Simulation summary

bare α-quartz SiO2(0001), closed by siloxane bridges, C atom (in C2H6N; bonded to 3 H and N; one of 2 alike) of the adsorbed product of the step SiMe3(NMe2) → SiMe3* + NMe2*, coverage 0.70 per nm²
functional: r2SCAN ΔSCF on r2SCAN+rVV10 geometries
remark: its lab check passed, but had no case like this; the product may have lower forms
core-level C 1s binding energy (from the vacuum level of the adsorbate-free surface, calibrated to one measured line): 291.07 eV